Simulation summary

At the r²SCAN level, Cr$_{4}$MgS$_{8}$ (R$\bar{3}$m) shows a normalized volume derivative of the magnetic moment, (V/M)(dM/dV) of 0.52 and a bulk modulus of elasticity of 60.2 GPa.
At the r2SCAN+rVV10 level, NbSe$_{6}$Ta$_{2}$ (C2/m) shows a shear modulus of 23.0 GPa, a modulus of elasticity of 58.3 GPa, a Poisson's ratio σ of 0.27, a mass density of 7.56 g/cm3, a bulk modulus of elasticity of 36.2 GPa and a Ranganathan–Ostoja-Starzewski anisotropy index of 5.9.
According to r2SCAN+rVV10, Bi$_{3}$CeS$_{8}$Tl$_{4}$ (R$\bar{3}$m) has a net spin moment of 0.0 μ_B/atom.
At the r2SCAN+U+rVV10 level, SrMn3Br8 (R-3m) shows an E$_{f}$ of -1.5 eV atom⁻¹.
At the r2SCAN+U level, Cs$_{2}$F$_{6}$MnNa (I4/mmm) shows a magnitude of the Na quadrupole coupling constant of 2.97 MHz, a maximum sodium nuclear quadrupole resonance (NQR) frequency of 1.49 MHz, a principal component of the electric field gradient at the manganese site of -8.26 ×10²¹ V/m², a manganese electric field gradient (EFG) asymmetry parameter of 0.00, a magnitude of the Mn quadrupole coupling constant of 65.9 MHz and a maximum manganese nuclear quadrupole resonance (NQR) frequency of 19.8 MHz.
At the r2SCAN+rVV10 level, BaLiP (P6$_{3}$/mmc) shows an effective mass of electrons of 0.45 m0.
At the r2SCAN+U level, Br$_{6}$InPu$_{2}$ (P$\bar{3}$1m) shows a magnetic moment at the Pu site of 5.21 μB.
At the HSE level, H$_{4}$O$_{4}$P$_{2}$Sr (C2/c) shows a calculated minimum direct band gap of 7.14 eV and a calculated band gap in the presence of spin-orbit coupling of 7.02 eV.
According to r²SCAN, Ru$_{3}$Ti$_{2}$Zr (P4/mmm) has a reflectivity at 450 nm of 61 %, a reflectivity at 550 nm of 57 %, a reflectivity at 633 nm of 58 % and a reflectivity at 650 nm of 57 %.
According to r²SCAN, GaIrLa$_{2}$Rh (P4/nmm) has a ρλ figure of merit along the worst transport axis of 60.4 ×10⁻¹⁶ Ω m².
According to r2SCAN+rVV10, Ba$_{2}$InN (Cmcm) has an average interband contribution to Im(ε) in the 800–2500 nm range of 11.
At the r²SCAN level, AuInLaZn$_{2}$ (I$\bar{4}$m2) shows a width of the energy range where the principal components of Re ε differ in sign of 0.00 eV and an average interband contribution to Im(ε) in the 800–2500 nm range of 34.
At the HSE level, Ba$_{4}$MgO$_{12}$Sn$_{3}$ (Im$\bar{3}$m) shows a calculated energy gap of 0.0 eV.
At the r²SCAN level, Mn2Ir9Zn (P4/mmm) shows a plasma energy ħω_p of 3.80 eV, a √⟨v_F²⟩ of 2.72 ×10⁵ m/s, a ρλ of 10.6 ×10⁻¹⁶ Ω m², a minimum plasma frequency of 3.75 eV, a highest plasma frequency ω$_{p}$ in any direction of 3.82 eV and a ρλ product along the best axis of 10.5 ×10⁻¹⁶ Ω m².
At the r²SCAN level, Au$_{2}$F (C2) shows a Bader volume averaged over Au sites of 17.7 Å^3 and a Bader volume averaged over F sites of 11.6 Å^3.
According to r²SCAN, CuGa$_{6}$Mg$_{2}$ (C2/m) has a magnitude of the Cu quadrupole coupling constant of 4.82 MHz and a maximum copper nuclear quadrupole resonance (NQR) frequency of 2.41 MHz.